{"compound": "Br5Cs2ITh", "space_group": "Cm", "method": "LC-ωPBE", "remark": "doubtful: it includes the strain energy of another functional's geometry", "mixing energy relative to Cs2ThI6 and Cs2ThBr6 in the P-3m1 structure [meV atom⁻¹]": 2.567}